Calculated properties

- Pd1 Se4 Sn1 (C2/m): r²SCAN calculated gap between filled and empty levels 0.134 eV
- Hg5ZnS3Se3 (P3m1), P substituting for Se (site 1 of 3), 1 in 9: HSE calculated gap between filled and empty levels 0.000 eV
- PbSn2SSe2 (I4/mmm): LDA calculated gap between filled and empty levels 0.069 eV
- Cd7 Hg1 Se7 Te1 (P3m1), Ga substitutional on Cd (GaCd) (site 4 of 7), x_Ga = 14.3%: mBEEF calculated gap between filled and empty levels 0.000 eV